Calculated properties

formula	symmetry	case	method	remark	result
TiPtCo2Si4	Pm	-	DFT (PBEsol)	-	density of states within about 0.2 eV of the Fermi level 0.522 states/eV per atom
TaAg3	Pm-3m	-	DFT (PBEsol)	-	density of states within about 0.2 eV of the Fermi level 1.786 states/eV per atom; mean Fermi velocity 2.212 10⁵ m/s; elastic constant C11 145.6 GPa; elastic constant C12 145.7 GPa; elastic constant C44 52.63 GPa
SnSi4C	P3m1	(0001) in-plane biaxial strain of +0.8%	r2SCAN meta-GGA	doubtful	density of states within about 0.2 eV of the Fermi level 0.144 states/eV per atom
barium vanadium sulfide (BaVS3)	P63/mmc	shear strain of +3% between the [0001] and [1-100] directions	DFT (PBEsol)	-	density of states within about 0.2 eV of the Fermi level 0.720 states/eV per atom; spin polarisation near the Fermi level 81.51 %; largest spin moment on one atom 0.720 μB; energy relative to the unstrained cell 0.063 meV/atom; shear stress 0.038 GPa
TiIn	R-3m	-	DFT (PBE)	-	density of states within about 0.2 eV of the Fermi level 1.134 states/eV per atom; mean Fermi velocity 2.599 10⁵ m/s
AgCuSn2	P4mm	-	rev-vdW-DF2	-	density of states within about 0.2 eV of the Fermi level 0.444 states/eV per atom
AlCoGeN	P-6m2	under an applied pressure of 1.5 GPa	DFT (PBE)	-	density of states within about 0.2 eV of the Fermi level 0.493 states/eV per atom
SnSi4Ge5	R3m	(10-10) in-plane biaxial strain of -0.5%	DFT (PBEsol)	-	density of states within about 0.2 eV of the Fermi level 0.070 states/eV per atom; energy relative to the unstrained cell 0.610 meV/atom; mean in-plane stress, positive in tension -0.776 GPa